Calculated properties

At the optB88-vdW//rev-vdW-DF2 level, the W(110) surface reaction H* + ZnF* → HF* + Zn* (remark: this method puts whole depositions too far uphill) shows a reaction energy for separately adsorbed reactants and products of 1.39 eV.
According to RPBE//rev-vdW-DF2, the fragmentation of surface-bound Co(cyclo[CCHCHCHCH]) into Co and cyclo[CCHCHCHCH] adsorbates on the (110) face of CoAl (Al/Co-terminated) (remark: this method puts whole depositions too far uphill; may include the slab's own magnetism; the program warned about an electronic state) has a reaction energy for separately adsorbed reactants and products of 0.69 eV.
According to rev-vdW-DF2//r2SCAN+rVV10, the reaction [C6H17N2Si]* + Mo(MeCp)(CO)2(NO) → [C6H17N2Si]Mo(MeCp)(CO)(NO)* + CO (Mo(MeCp)(CO)2(NO) = dicarbonyl(methylcyclopentadienyl)(nitrosyl)molybdenum) at a full inhibitor layer of bis(dimethylamino)dimethylsilane (bound by SiMe2(NMe2)2 → SiC6H17N2* + ½ H2; 2.0 per nm²) on bare Mo(110) (1.54 nm² cell) (remark: not checked against measurements; the separated products may be too high) has an overall energy change of reaction from isolated reactants to isolated products of 1.18 eV.
At the r2SCAN+rVV10//rev-vdW-DF2 level, the dissociation step *CH3C(C)NC(CH3)NC(CH2)CH2 → *CH3C(N)NC(CH2)CH2 + *CH3CC on the (111) facet of Cu (remark: not checked against measurements) shows a reaction energy for separately adsorbed reactants and products of 0.17 eV.